formula  space group  experiment  method  remark  result
I<sub>2</sub>O<sub>6</sub>RbTl  No. 6  -  DFT-HSE06  -  ρ 5.502 g/cm^3; mean nearest-neighbor separation 2.039 Å; a 4.572 Å; lattice constant b 6.415 Å; unit-cell parameter c 6.582 Å; β (conventional cell) 90.15 degrees
AgI<sub>6</sub>K<sub>2</sub>Y  No. 146  -  DFT-r2SCAN  -  ρ 4.136 g/cm^3; mean nearest-neighbor separation 3.125 Å; a 8.341 Å; unit-cell parameter c 20.71 Å; Ag-site bond length averaged over the 6 nearest neighbours 3.075 Å
Mo<sub>4</sub>S<sub>5</sub>Se<sub>3</sub>  No. 156  -  rVV10  -  ρ 5.533 g/cm^3; mean nearest-neighbor separation 2.481 Å; a 3.266 Å; Mo-site bond length averaged over the 6 nearest neighbours 2.486 Å
CdOSc<sub>3</sub>  No. 221  -  DFT-r2SCAN  -  ρ 5.044 g/cm^3; mean nearest-neighbor separation 2.396 Å; a 4.426 Å; O-site bond length averaged over the 6 nearest neighbours 2.213 Å
CN<sub>2</sub>V<sub>2</sub>Zr  No. 44  -  DFT-r2SCAN  -  ρ 6.402 g/cm^3; mean nearest-neighbor separation 2.064 Å; a 3.044 Å; lattice constant b 4.272 Å; unit-cell parameter c 9.300 Å; V-site bond length averaged over the 6 nearest neighbours 2.140 Å
Lu2Ru3Pt  R-3m  -  DFT-PBEsol  -  ρ 13.87 g/cm^3; mean nearest-neighbor separation 2.742 Å; a 5.148 Å; unit-cell parameter c 13.27 Å; Lu-site bond length averaged over the 16 nearest neighbours 3.107 Å
LiNb<sub>3</sub>O<sub>8</sub>  No. 15  -  DFT-r2SCAN  -  ρ 4.981 g/cm^3; mean nearest-neighbor separation 1.897 Å; a 9.471 Å; lattice constant b 11.60 Å; unit-cell parameter c 5.021 Å; β (conventional cell) 90.96 degrees
S<sub>8</sub>Sc<sub>3</sub>Y  No. 1  -  DFT-r2SCAN  -  ρ 3.241 g/cm^3; mean nearest-neighbor separation 2.421 Å; a 4.764 Å; lattice constant b 7.459 Å; unit-cell parameter c 8.145 Å; mean nearest-neighbour (NN) distance of yttrium for a coordination number of 7 2.766 Å
Ga7N3Sb3As  P1  -  DFT-HSE06  -  ρ 6.103 g/cm^3; mean nearest-neighbor separation 2.188 Å; a 6.495 Å; lattice constant b 6.505 Å; unit-cell parameter c 6.538 Å; mean nearest-neighbour (NN) distance of arsenic for a coordination number of 4 2.476 Å
RbYSTe  R3m  -  DFT-r2SCAN  -  ρ 4.317 g/cm^3; mean nearest-neighbor separation 3.026 Å; a 4.273 Å; unit-cell parameter c 24.37 Å; Rb-site bond length averaged over the 6 nearest neighbours 3.490 Å
K<sub>3</sub>Lu<sub>3</sub>S<sub>2</sub>Se<sub>4</sub>  No. 12  -  DFT-HSE06  -  ρ 5.148 g/cm^3; mean nearest-neighbor separation 2.894 Å; a 7.008 Å; lattice constant b 12.15 Å; unit-cell parameter c 7.743 Å; β (conventional cell) 90.12 degrees
Ga3P2As  Pmm2  -  DFT-r2SCAN  -  ρ 4.551 g/cm^3; mean nearest-neighbor separation 2.377 Å; a 3.906 Å; lattice constant b 11.72 Å; unit-cell parameter c 5.516 Å; Ga-site bond length averaged over the 4 nearest neighbours 2.391 Å
AgB  No. 164  -  DFT-r2SCAN  -  ρ 7.647 g/cm^3; mean nearest-neighbor separation 2.012 Å; a 2.956 Å; unit-cell parameter c 6.810 Å; Ag-site bond length averaged over the 4 nearest neighbours 2.660 Å
SrO2  Cmcm  SrO2 (I4/mmm): density = 4.78 g/cm³  DFT-PBEsol  -  ρ 3.865 g/cm^3; mean nearest-neighbor separation 1.825 Å; a 5.143 Å; lattice constant b 8.203 Å; unit-cell parameter c 4.873 Å; Sr-site bond length averaged over the 8 nearest neighbours 2.532 Å
Ge<sub>5</sub>Zn<sub>3</sub>  No. 166  -  DFT-r2SCAN  -  ρ 6.427 g/cm^3; mean nearest-neighbor separation 2.668 Å; a 6.791 Å; unit-cell parameter c 10.86 Å; Ge-site bond length averaged over the 6 nearest neighbours 2.668 Å
CSi  No. 187  CSi (α, P63mc): density = 3.2 g/cm³ (ceramic, sintered)  DFT-r2SCAN  -  ρ 3.710 g/cm^3; mean nearest-neighbor separation 2.082 Å; a 2.850 Å; unit-cell parameter c 2.552 Å; minimum distance from Si to any other atom 2.082 Å
Nb2W3  R-3m  -  DFT-r2SCAN  -  ρ 14.79 g/cm^3; mean nearest-neighbor separation 2.772 Å; a 4.540 Å; unit-cell parameter c 13.92 Å; Nb-site bond length averaged over the 8 nearest neighbours 2.783 Å
O<sub>4</sub>V<sub>2</sub>Zr  No. 74  -  DFT-HSE06  -  ρ 5.824 g/cm^3; mean nearest-neighbor separation 2.089 Å; a 6.610 Å; lattice constant b 6.615 Å; unit-cell parameter c 6.706 Å; Zr-site bond length averaged over the 4 nearest neighbours 2.081 Å
Zn2Cd3SeS4  Cm  -  DFT-r2SCAN  -  ρ 4.763 g/cm^3; mean nearest-neighbor separation 2.431 Å; a 13.42 Å; lattice constant b 4.035 Å; unit-cell parameter c 9.931 Å; β (conventional cell) 118.9 degrees
Ag<sub>2</sub>CoSnTe<sub>4</sub>  No. 121  -  DFT-r2SCAN  not the ground state  ρ 5.964 g/cm^3; mean nearest-neighbor separation 2.666 Å; a 6.227 Å; unit-cell parameter c 12.98 Å; Co-site bond length averaged over the 4 nearest neighbours 2.594 Å
Ga<sub>2</sub>N<sub>2</sub>SbTi<sub>3</sub>  No. 156  -  DFT-r2SCAN  -  ρ 5.755 g/cm^3; mean nearest-neighbor separation 2.333 Å; a 3.093 Å; unit-cell parameter c 15.07 Å; Sb-site bond length averaged over the 3 nearest neighbours 3.006 Å
AsBi<sub>2</sub>SSe  No. 12  -  DFT-r2SCAN  -  ρ 7.228 g/cm^3; mean nearest-neighbor separation 2.605 Å; a 11.07 Å; lattice constant b 4.126 Å; unit-cell parameter c 13.16 Å; β (conventional cell) 112.7 degrees
Ba5Bi2OSe  P4/mmm  -  DFT-HSE06  -  ρ 5.825 g/cm^3; mean nearest-neighbor separation 3.141 Å; a 5.202 Å; unit-cell parameter c 12.63 Å; Se-site bond length averaged over the 6 nearest neighbours 3.501 Å
NbRuMo2  P4/mmm  -  DFT-r2SCAN  -  ρ 10.21 g/cm^3; mean nearest-neighbor separation 2.731 Å; a 4.474 Å; unit-cell parameter c 3.135 Å; Ru-site bond length averaged over the 8 nearest neighbours 2.731 Å